Simulation summary

According to optB86b-vdW on r2SCAN geometries, Au diffusion by exchange with a vacancy in Nb2N [P-31m] (Nb-substitutional, in a pair with V_Nb, rich limits at Δμ_i = 0 or zero vacancy formation energy, whichever is reached first, without other compounds) (remark: the same calculation in r2SCAN missed its lab check; diffusion in real samples may be far faster) has a diffusion activation energy at the equilibrium vacancy concentration under Nb-rich conditions of 5.93 eV and a diffusion activation energy at the equilibrium vacancy concentration under N-rich conditions of 4.36 eV.
According to DFT-r2SCAN, Nb diffusion by exchange with a vacancy in AlRh [Pm-3m] (Al-substitutional, in a pair with V_Al, rich limits at Δμ_i = 0 or zero vacancy formation energy, whichever is reached first, without other compounds) (remark: this method missed its lab check; diffusion in real samples may be far faster) has a diffusion activation energy at the equilibrium vacancy concentration under Rh-rich conditions of 2.84 eV and a diffusion activation energy at the equilibrium vacancy concentration under Al-rich conditions of 4.62 eV.
At the DFT-r2SCAN level, Sc migration by the vacancy mechanism in Ti [P63/mmc] (on Ti's site, paired with a vacancy of Ti) (remark: this method missed its lab check on differences between solutes; a structure wasn't relaxed in its final electronic state) shows an activation energy of diffusion with equilibrium vacancies of 2.72 eV and a Q at fixed vacancy concentration of 0.38 eV.
According to RPBE on r2SCAN geometries, Pt diffusion by exchange with a vacancy in AlTa2C [P63/mmc] (Al-site substitutional–vacancy pair, vacancy also on the Al site) (remark: the same calculation in r2SCAN missed its lab check; diffusion in real samples may be far faster) has an activation energy for diffusion including the vacancy formation energy relative to bulk aluminum of 3.43 eV.
At the PBEsol on r2SCAN geometries level, V migration by the vacancy mechanism in NiAl [Pm-3m] (on Ni's site, paired with a vacancy of Ni, rich limits set by the pure elements or spontaneous vacancies, ignoring other compounds) (remark: the same calculation in r2SCAN missed its lab check; an upper bound; diffusion in real samples may be far faster) shows a diffusion activation energy at the equilibrium vacancy concentration under Ni-rich conditions of 3.74 eV and a diffusion activation energy at the equilibrium vacancy concentration under Al-rich conditions of 2.62 eV.
At the optB86b-vdW on r2SCAN geometries level, Na migration by the vacancy mechanism in Ni3Si [Pm-3m] (on Ni's site, paired with a vacancy of Ni, rich limits set by the pure elements or spontaneous vacancies, ignoring other compounds) (remark: the same calculation in r2SCAN missed its lab check; an upper bound; diffusion in real samples may be far faster) shows a diffusion activation energy at the equilibrium vacancy concentration under Ni-rich conditions of 2.28 eV and a diffusion activation energy at the equilibrium vacancy concentration under Si-rich conditions of 1.67 eV.
At the optB86b-vdW on r2SCAN geometries level, Sc diffusion by exchange with a vacancy in W [Im-3m] (W-site substitutional–vacancy pair, vacancy also on the W site) (remark: the same calculation in r2SCAN missed its lab check on differences between solutes) shows an activation energy of diffusion with equilibrium vacancies of 4.99 eV and a Q at fixed vacancy concentration of 1.71 eV.
According to optB86b-vdW on r2SCAN geometries, vanadium diffusion by exchange with a vacancy in MoSi2 [I4/mmm] (Mo-substitutional, in a pair with V_Mo, rich limits at Δμ_i = 0 or zero vacancy formation energy, whichever is reached first, without other compounds) (remark: the same calculation in r2SCAN missed its lab check; may not be converged with the cell's size; an upper bound; diffusion in real samples may be far faster) has a diffusion activation energy at the equilibrium vacancy concentration under Mo-rich conditions of 9.52 eV and a diffusion activation energy at the equilibrium vacancy concentration under Si-rich conditions of 8.15 eV.